First-principles data

When an Al atom (bonded to 3 C, and to O of the surface) of intact adsorbed AlMe3 on amorphous Al2O3 with 7.2 OH groups/nm² (at a coverage of 0.90/nm²) is calculated with r2SCAN ΔSCF on r2SCAN+rVV10 geometries (remark: its lab check passed, but had no case like this; one small patch, and a learned potential made the glass; the surface is metastable, as it has a lower form; its calibration, in a metal, may not carry over; at best metastable, as a reacted form is lower; a bond of the surface opens), the Al 2p3/2 XPS binding energy referred to the vacuum level of the surface before adsorption and calibrated to a single measured peak is 77.00 eV.